First-principles data

r²SCAN + spin-orbit coupling + Boltzmann transport with a constant mean free path gives sodium lutetium palladium oxide (NaLuPd6O8) (Pm-3) (cell and coordinates from the r²SCAN meta-GGA) (remark: not checked against measurements; it has a gap, or nearly one, in some functional, so may be no metal) a Δρ_⊥/ρ_0 (orbital, averaged over three axes, Bλ = 100 T·nm) of 4.5 %, a Δρ_⊥/ρ_0 (orbital, averaged over three axes, Bλ = 1000 T·nm) of 150 %, a relative resistivity change from orbital motion in a longitudinal magnetic field, averaged over three axes at Bℓ = 100 T nm of 1.4 % and a relative resistivity change from orbital motion in a longitudinal magnetic field, averaged over three axes at Bℓ = 1000 T nm of 20 %. r²SCAN + Boltzmann transport with a constant mean free path gives Nb2CS MAX phase (cell and coordinates from the r²SCAN meta-GGA) (remark: not checked against measurements) a Δρ_⊥/ρ_0 (orbital, averaged over three axes, Bλ = 100 T·nm) of 2.0 %, a Δρ_⊥/ρ_0 (orbital, averaged over three axes, Bλ = 1000 T·nm) of 52 %, a relative resistivity change from orbital motion in a longitudinal magnetic field, averaged over three axes at Bℓ = 100 T nm of 0.58 % and a relative resistivity change from orbital motion in a longitudinal magnetic field, averaged over three axes at Bℓ = 1000 T nm of 11 %. PBEsol + Boltzmann transport with a constant mean free path gives Mo2SbS2 (P2_1/m) (r2SCAN-relaxed structure, b < a < c) (remark: not checked against measurements) a Δρ_⊥/ρ_0 (orbital, averaged over three axes, Bλ = 100 T·nm) of 0.84 %, a Δρ_⊥/ρ_0 (orbital, averaged over three axes, Bλ = 1000 T·nm) of 33 %, a relative resistivity change from orbital motion in a longitudinal magnetic field, averaged over three axes at Bℓ = 100 T nm of 0.48 % and a relative resistivity change from orbital motion in a longitudinal magnetic field, averaged over three axes at Bℓ = 1000 T nm of 15 %. HSE06 + Boltzmann transport with a constant mean free path predicts that magnesium rhodium phosphide (MgRh6P4) (P-6m2) (cell and coordinates from the r²SCAN meta-GGA) (remark: not checked against measurements) has a Δρ_⊥/ρ_0 (orbital, averaged over three axes, Bλ = 100 T·nm) of 3.2 %, a Δρ_⊥/ρ_0 (orbital, averaged over three axes, Bλ = 1000 T·nm) of 78 %, a relative resistivity change from orbital motion in a longitudinal magnetic field, averaged over three axes at Bℓ = 100 T nm of 1.9 % and a relative resistivity change from orbital motion in a longitudinal magnetic field, averaged over three axes at Bℓ = 1000 T nm of 25 %. PBEsol + Boltzmann transport with a constant mean free path gives filled beta-Mn-type Mo3Ni2N (cell and coordinates from the r²SCAN meta-GGA) (remark: not checked against measurements) a Δρ_⊥/ρ_0 (orbital, averaged over three axes, Bλ = 100 T·nm) of 2.7 %, a Δρ_⊥/ρ_0 (orbital, averaged over three axes, Bλ = 1000 T·nm) of 64 %, a relative resistivity change from orbital motion in a longitudinal magnetic field, averaged over three axes at Bℓ = 100 T nm of 1.6 % and a relative resistivity change from orbital motion in a longitudinal magnetic field, averaged over three axes at Bℓ = 1000 T nm of 23 %. r²SCAN + spin-orbit coupling + Boltzmann transport with a constant mean free path gives SrPt3Al2 intermetallic (P6/mmm) (cell and coordinates from the r²SCAN meta-GGA) (remark: not checked against measurements) a Δρ_⊥/ρ_0 (orbital, averaged over three axes, Bλ = 100 T·nm) of 2.3 %, a Δρ_⊥/ρ_0 (orbital, averaged over three axes, Bλ = 1000 T·nm) of 51 %, a relative resistivity change from orbital motion in a longitudinal magnetic field, averaged over three axes at Bℓ = 100 T nm of 1.1 % and a relative resistivity change from orbital motion in a longitudinal magnetic field, averaged over three axes at Bℓ = 1000 T nm of 22 %. PBEsol + Boltzmann transport with a constant mean free path predicts that Sr3Tl5 intermetallic (Cmcm) (r2SCAN-relaxed structure, b < a < c) (remark: not checked against measurements) has a Δρ_⊥/ρ_0 (orbital, averaged over three axes, Bλ = 100 T·nm) of 4.9 %, a Δρ_⊥/ρ_0 (orbital, averaged over three axes, Bλ = 1000 T·nm) of 89 %, a relative resistivity change from orbital motion in a longitudinal magnetic field, averaged over three axes at Bℓ = 100 T nm of 2.7 % and a relative resistivity change from orbital motion in a longitudinal magnetic field, averaged over three axes at Bℓ = 1000 T nm of 40 %. PBEsol + Boltzmann transport with a constant mean free path gives Ca7Ni4Sn13 intermetallic (P4/m) (cell and coordinates from the r²SCAN meta-GGA) (remark: not checked against measurements) a Δρ_⊥/ρ_0 (orbital, averaged over three axes, Bλ = 100 T·nm) of 4.3 %, a Δρ_⊥/ρ_0 (orbital, averaged over three axes, Bλ = 1000 T·nm) of 84 %, a relative resistivity change from orbital motion in a longitudinal magnetic field, averaged over three axes at Bℓ = 100 T nm of 2.0 % and a relative resistivity change from orbital motion in a longitudinal magnetic field, averaged over three axes at Bℓ = 1000 T nm of 22 %. r²SCAN + Boltzmann transport with a constant mean free path predicts that Sc3NiSi3 (C2/m) (r2SCAN structure, axes b < a < c) (remark: not checked against measurements) has a Δρ_⊥/ρ_0 (orbital, averaged over three axes, Bλ = 100 T·nm) of 1.9 %, a Δρ_⊥/ρ_0 (orbital, averaged over three axes, Bλ = 1000 T·nm) of 46 %, a relative resistivity change from orbital motion in a longitudinal magnetic field, averaged over three axes at Bℓ = 100 T nm of 1.1 % and a relative resistivity change from orbital motion in a longitudinal magnetic field, averaged over three axes at Bℓ = 1000 T nm of 28 %. r²SCAN + spin-orbit coupling + Boltzmann transport with a constant mean free path gives iridium germanide (Ir3Ge7) (Im-3m) (cell and coordinates from the r²SCAN meta-GGA) (remark: not checked against measurements) a Δρ_⊥/ρ_0 (orbital, averaged over three axes, Bλ = 100 T·nm) of 2.1 %, a Δρ_⊥/ρ_0 (orbital, averaged over three axes, Bλ = 1000 T·nm) of 130 %, a relative resistivity change from orbital motion in a longitudinal magnetic field, averaged over three axes at Bℓ = 100 T nm of 0.20 % and a relative resistivity change from orbital motion in a longitudinal magnetic field, averaged over three axes at Bℓ = 1000 T nm of 2.6 %. r²SCAN + spin-orbit coupling + Boltzmann transport with a constant mean free path gives nickel rhodium phosphide (NiRhP) (P4/nmm) (cell and coordinates from the r²SCAN meta-GGA) (remark: not checked against measurements) a Δρ_⊥/ρ_0 (orbital, averaged over three axes, Bλ = 100 T·nm) of 1.0 %, a Δρ_⊥/ρ_0 (orbital, averaged over three axes, Bλ = 1000 T·nm) of 39 %, a relative resistivity change from orbital motion in a longitudinal magnetic field, averaged over three axes at Bℓ = 100 T nm of 0.88 % and a relative resistivity change from orbital motion in a longitudinal magnetic field, averaged over three axes at Bℓ = 1000 T nm of 23 %. r²SCAN + spin-orbit coupling + Boltzmann transport with a constant mean free path gives Lu3Os intermetallic (Pnma) (at the r2SCAN equilibrium geometry, lattice constants ordered c < a < b) (remark: not checked against measurements) a Δρ_⊥/ρ_0 (orbital, averaged over three axes, Bλ = 100 T·nm) of 3.9 %, a Δρ_⊥/ρ_0 (orbital, averaged over three axes, Bλ = 1000 T·nm) of 110 %, a relative resistivity change from orbital motion in a longitudinal magnetic field, averaged over three axes at Bℓ = 100 T nm of 1.6 % and a relative resistivity change from orbital motion in a longitudinal magnetic field, averaged over three axes at Bℓ = 1000 T nm of 35 %. HSE06 + Boltzmann transport with a constant mean free path predicts that Mg3Au intermetallic (P6_3/mmc) (cell and coordinates from the r²SCAN meta-GGA) (remark: not checked against measurements) has a Δρ_⊥/ρ_0 (orbital, averaged over three axes, Bλ = 100 T·nm) of 1.9 %, a Δρ_⊥/ρ_0 (orbital, averaged over three axes, Bλ = 1000 T·nm) of 39 %, a relative resistivity change from orbital motion in a longitudinal magnetic field, averaged over three axes at Bℓ = 100 T nm of 0.76 % and a relative resistivity change from orbital motion in a longitudinal magnetic field, averaged over three axes at Bℓ = 1000 T nm of 12 %. PBEsol + Boltzmann transport with a constant mean free path gives AuPb3 intermetallic (I-42m) (cell and coordinates from the r²SCAN meta-GGA) (remark: not checked against measurements) a Δρ_⊥/ρ_0 (orbital, averaged over three axes, Bλ = 100 T·nm) of 6.1 %, a Δρ_⊥/ρ_0 (orbital, averaged over three axes, Bλ = 1000 T·nm) of 110 %, a relative resistivity change from orbital motion in a longitudinal magnetic field, averaged over three axes at Bℓ = 100 T nm of 3.4 % and a relative resistivity change from orbital motion in a longitudinal magnetic field, averaged over three axes at Bℓ = 1000 T nm of 40 %. HSE06 + Boltzmann transport with a constant mean free path predicts that La3Nb2N6 (I4/mmm) (r2SCAN structure) (remark: not checked against measurements) has a Δρ_⊥/ρ_0 (orbital, averaged over three axes, Bλ = 100 T·nm) of 0.47 %, a Δρ_⊥/ρ_0 (orbital, averaged over three axes, Bλ = 1000 T·nm) of 29 %, a relative resistivity change from orbital motion in a longitudinal magnetic field, averaged over three axes at Bℓ = 100 T nm of 0.22 % and a relative resistivity change from orbital motion in a longitudinal magnetic field, averaged over three axes at Bℓ = 1000 T nm of 11 %. LAK + Boltzmann transport with a constant mean free path gives B2 LuAu (cell and coordinates from the r²SCAN meta-GGA) (remark: not checked against measurements) a Δρ_⊥/ρ_0 (orbital, averaged over three axes, Bλ = 100 T·nm) of 0.88 %, a Δρ_⊥/ρ_0 (orbital, averaged over three axes, Bλ = 1000 T·nm) of 22 %, a relative resistivity change from orbital motion in a longitudinal magnetic field, averaged over three axes at Bℓ = 100 T nm of 0.26 % and a relative resistivity change from orbital motion in a longitudinal magnetic field, averaged over three axes at Bℓ = 1000 T nm of 6.1 %. r²SCAN + spin-orbit coupling + Boltzmann transport with a constant mean free path gives Lu2AlSi2 (Immm) (r2SCAN structure, axes a < b < c) (remark: not checked against measurements) a Δρ_⊥/ρ_0 (orbital, averaged over three axes, Bλ = 100 T·nm) of 1.2 %, a Δρ_⊥/ρ_0 (orbital, averaged over three axes, Bλ = 1000 T·nm) of 37 %, a relative resistivity change from orbital motion in a longitudinal magnetic field, averaged over three axes at Bℓ = 100 T nm of 0.51 % and a relative resistivity change from orbital motion in a longitudinal magnetic field, averaged over three axes at Bℓ = 1000 T nm of 13 %. r²SCAN + Boltzmann transport with a constant mean free path gives calcium palladium arsenide (CaPd2As2) (I4/mmm) (cell and coordinates from the r²SCAN meta-GGA) (remark: not checked against measurements) a Δρ_⊥/ρ_0 (orbital, averaged over three axes, Bλ = 100 T·nm) of 0.49 %, a Δρ_⊥/ρ_0 (orbital, averaged over three axes, Bλ = 1000 T·nm) of 19 %, a relative resistivity change from orbital motion in a longitudinal magnetic field, averaged over three axes at Bℓ = 100 T nm of 0.21 % and a relative resistivity change from orbital motion in a longitudinal magnetic field, averaged over three axes at Bℓ = 1000 T nm of 9.4 %. r²SCAN + Boltzmann transport with a constant mean free path gives lanthanum rhenium silicide (LaRe2Si2) (Imma) (r²SCAN geometry, a < b < c setting) (remark: not checked against measurements) a Δρ_⊥/ρ_0 (orbital, averaged over three axes, Bλ = 100 T·nm) of 1.8 %, a Δρ_⊥/ρ_0 (orbital, averaged over three axes, Bλ = 1000 T·nm) of 59 %, a relative resistivity change from orbital motion in a longitudinal magnetic field, averaged over three axes at Bℓ = 100 T nm of 0.82 % and a relative resistivity change from orbital motion in a longitudinal magnetic field, averaged over three axes at Bℓ = 1000 T nm of 18 %. PBEsol + Boltzmann transport with a constant mean free path predicts that Lu2MgGe2 (P4/mbm) (r2SCAN structure) (remark: not checked against measurements) has a Δρ_⊥/ρ_0 (orbital, averaged over three axes, Bλ = 100 T·nm) of 2.1 %, a Δρ_⊥/ρ_0 (orbital, averaged over three axes, Bλ = 1000 T·nm) of 58 %, a relative resistivity change from orbital motion in a longitudinal magnetic field, averaged over three axes at Bℓ = 100 T nm of 1.2 % and a relative resistivity change from orbital motion in a longitudinal magnetic field, averaged over three axes at Bℓ = 1000 T nm of 22 %. PBEsol + Boltzmann transport with a constant mean free path predicts that filled skutterudite BaOs4Sb12 (cell and coordinates from the r²SCAN meta-GGA) (remark: not checked against measurements) has a Δρ_⊥/ρ_0 (orbital, averaged over three axes, Bλ = 100 T·nm) of 6.1 %, a Δρ_⊥/ρ_0 (orbital, averaged over three axes, Bλ = 1000 T·nm) of 110 %, a relative resistivity change from orbital motion in a longitudinal magnetic field, averaged over three axes at Bℓ = 100 T nm of 2.5 % and a relative resistivity change from orbital motion in a longitudinal magnetic field, averaged over three axes at Bℓ = 1000 T nm of 29 %. LAK + Boltzmann transport with a constant mean free path gives Sc3Cu4Si4 (Immm) (r2SCAN structure, axes a < b < c) (remark: not checked against measurements) a Δρ_⊥/ρ_0 (orbital, averaged over three axes, Bλ = 100 T·nm) of 1.1 %, a Δρ_⊥/ρ_0 (orbital, averaged over three axes, Bλ = 1000 T·nm) of 31 %, a relative resistivity change from orbital motion in a longitudinal magnetic field, averaged over three axes at Bℓ = 100 T nm of 0.37 % and a relative resistivity change from orbital motion in a longitudinal magnetic field, averaged over three axes at Bℓ = 1000 T nm of 5.8 %. r²SCAN + spin-orbit coupling + Boltzmann transport with a constant mean free path predicts that HfSiTe (P4/nmm) (r2SCAN structure) (remark: not checked against measurements; without dispersion, so weakly bound layers or chains may lie too far apart) has a Δρ_⊥/ρ_0 (orbital, averaged over three axes, Bλ = 100 T·nm) of 3.1 %, a Δρ_⊥/ρ_0 (orbital, averaged over three axes, Bλ = 1000 T·nm) of 89 %, a relative resistivity change from orbital motion in a longitudinal magnetic field, averaged over three axes at Bℓ = 100 T nm of 2.6 % and a relative resistivity change from orbital motion in a longitudinal magnetic field, averaged over three axes at Bℓ = 1000 T nm of 58 %. r²SCAN + spin-orbit coupling + Boltzmann transport with a constant mean free path gives Lu5Ir3 intermetallic (P6_3/mcm) (cell and coordinates from the r²SCAN meta-GGA) (remark: not checked against measurements) a Δρ_⊥/ρ_0 (orbital, averaged over three axes, Bλ = 100 T·nm) of 2.6 %, a Δρ_⊥/ρ_0 (orbital, averaged over three axes, Bλ = 1000 T·nm) of 68 %, a relative resistivity change from orbital motion in a longitudinal magnetic field, averaged over three axes at Bℓ = 100 T nm of 0.96 % and a relative resistivity change from orbital motion in a longitudinal magnetic field, averaged over three axes at Bℓ = 1000 T nm of 18 %. LAK + Boltzmann transport with a constant mean free path predicts that Os3Sn7 (Im-3m) (r2SCAN structure) (remark: not checked against measurements) has a Δρ_⊥/ρ_0 (orbital, averaged over three axes, Bλ = 100 T·nm) of 5.3 %, a Δρ_⊥/ρ_0 (orbital, averaged over three axes, Bλ = 1000 T·nm) of 130 %, a relative resistivity change from orbital motion in a longitudinal magnetic field, averaged over three axes at Bℓ = 100 T nm of 3.5 % and a relative resistivity change from orbital motion in a longitudinal magnetic field, averaged over three axes at Bℓ = 1000 T nm of 52 %. HSE06 + Boltzmann transport with a constant mean free path gives lanthanum iridium silicide (LaIrSi3) (I4mm) (cell and coordinates from the r²SCAN meta-GGA) (remark: not checked against measurements) a Δρ_⊥/ρ_0 (orbital, averaged over three axes, Bλ = 100 T·nm) of 0.81 %, a Δρ_⊥/ρ_0 (orbital, averaged over three axes, Bλ = 1000 T·nm) of 31 %, a relative resistivity change from orbital motion in a longitudinal magnetic field, averaged over three axes at Bℓ = 100 T nm of 0.29 % and a relative resistivity change from orbital motion in a longitudinal magnetic field, averaged over three axes at Bℓ = 1000 T nm of 9.9 %. r²SCAN + Boltzmann transport with a constant mean free path gives beta-PdZn (P4/mmm) (cell and coordinates from the r²SCAN meta-GGA) (remark: not checked against measurements) a Δρ_⊥/ρ_0 (orbital, averaged over three axes, Bλ = 100 T·nm) of 0.73 %, a Δρ_⊥/ρ_0 (orbital, averaged over three axes, Bλ = 1000 T·nm) of 20 %, a relative resistivity change from orbital motion in a longitudinal magnetic field, averaged over three axes at Bℓ = 100 T nm of 0.12 % and a relative resistivity change from orbital motion in a longitudinal magnetic field, averaged over three axes at Bℓ = 1000 T nm of 2.8 %. PBEsol + Boltzmann transport with a constant mean free path predicts that lithium silver germanide (Li2AgGe) (R-3m) (cell and coordinates from the r²SCAN meta-GGA) (remark: not checked against measurements) has a Δρ_⊥/ρ_0 (orbital, averaged over three axes, Bλ = 100 T·nm) of 1.9 %, a Δρ_⊥/ρ_0 (orbital, averaged over three axes, Bλ = 1000 T·nm) of 59 %, a relative resistivity change from orbital motion in a longitudinal magnetic field, averaged over three axes at Bℓ = 100 T nm of 1.3 % and a relative resistivity change from orbital motion in a longitudinal magnetic field, averaged over three axes at Bℓ = 1000 T nm of 20 %. r²SCAN + Boltzmann transport with a constant mean free path predicts that platinum thallium phosphide (Pt5TlP) (P4/mmm) (cell and coordinates from the r²SCAN meta-GGA) (remark: not checked against measurements) has a Δρ_⊥/ρ_0 (orbital, averaged over three axes, Bλ = 100 T·nm) of 1.1 %, a Δρ_⊥/ρ_0 (orbital, averaged over three axes, Bλ = 1000 T·nm) of 41 %, a relative resistivity change from orbital motion in a longitudinal magnetic field, averaged over three axes at Bℓ = 100 T nm of 0.38 % and a relative resistivity change from orbital motion in a longitudinal magnetic field, averaged over three axes at Bℓ = 1000 T nm of 10 %. PBEsol + Boltzmann transport with a constant mean free path predicts that La2Rh2Cd intermetallic (P4/mbm) (cell and coordinates from the r²SCAN meta-GGA) (remark: not checked against measurements) has a Δρ_⊥/ρ_0 (orbital, averaged over three axes, Bλ = 100 T·nm) of 2.5 %, a Δρ_⊥/ρ_0 (orbital, averaged over three axes, Bλ = 1000 T·nm) of 50 %, a relative resistivity change from orbital motion in a longitudinal magnetic field, averaged over three axes at Bℓ = 100 T nm of 0.98 % and a relative resistivity change from orbital motion in a longitudinal magnetic field, averaged over three axes at Bℓ = 1000 T nm of 19 %. r²SCAN + spin-orbit coupling + Boltzmann transport with a constant mean free path predicts that InBi intermetallic (P4/nmm) (cell and coordinates from the r²SCAN meta-GGA) (remark: not checked against measurements; without dispersion, so weakly bound layers or chains may lie too far apart) has a Δρ_⊥/ρ_0 (orbital, averaged over three axes, Bλ = 100 T·nm) of 3.6 %, a Δρ_⊥/ρ_0 (orbital, averaged over three axes, Bλ = 1000 T·nm) of 120 %, a relative resistivity change from orbital motion in a longitudinal magnetic field, averaged over three axes at Bℓ = 100 T nm of 0.69 % and a relative resistivity change from orbital motion in a longitudinal magnetic field, averaged over three axes at Bℓ = 1000 T nm of 8.4 %. LAK + Boltzmann transport with a constant mean free path gives magnesium nickel silicide (MgNi6Si6) (P6/mmm) (cell and coordinates from the r²SCAN meta-GGA) (remark: not checked against measurements) a Δρ_⊥/ρ_0 (orbital, averaged over three axes, Bλ = 100 T·nm) of 1.9 %, a Δρ_⊥/ρ_0 (orbital, averaged over three axes, Bλ = 1000 T·nm) of 47 %, a relative resistivity change from orbital motion in a longitudinal magnetic field, averaged over three axes at Bℓ = 100 T nm of 1.0 % and a relative resistivity change from orbital motion in a longitudinal magnetic field, averaged over three axes at Bℓ = 1000 T nm of 19 %.